DFT results

TaTiV2Pd12 (I4/mmm) by MACE-MPA-0 (machine-learned potential) -> ΔE_f -0.39 eV/atom
CaIrCoSi₂ (F222, No. 22), F222 order by DFT-r2SCAN -> ΔE_f -0.79 eV/atom
Sr₂SnS₃ (C2/c, No. 15) by DFT-r2SCAN -> ΔE_f -1.76 eV/atom
Ba2Zn7Sn (P-4m2) by r2SCAN+D3(BJ) (remark: doubtful: it includes the strain energy of another functional's geometry) -> ΔE_f -0.24 eV/atom
LiSr₂AuO₄ (P4/mmm, No. 123) by DFT-PBEsol -> ΔE_f -1.97 eV/atom
AgAlO2 (I-42d) by rev-vdW-DF2 -> ΔE_f -2.06 eV/atom
Sn₆H₁₂N₃OP (R3m, No. 160) by r2SCAN+D3(BJ) -> ΔE_f 0.18 eV/atom
Na₂ScH₅ (P4/mmm, No. 123) by DFT-HSE06 -> ΔE_f -0.19 eV/atom
Sr4Li4AsPBi2 (P-6m2) by DFT-PBEsol -> ΔE_f -0.90 eV/atom
ZrSn₄S₄Se₆ (P3m1, No. 156) by rev-vdW-DF2 -> ΔE_f -0.62 eV/atom
LiMnSb (P4/nmm, No. 129) by DFT-PBEsol (remark: not the ground state) -> ΔE_f -0.03 eV/atom
Zn₂Cd₃S₃Se₂ (R3m, No. 160) by DFT-HSE06 -> ΔE_f -0.77 eV/atom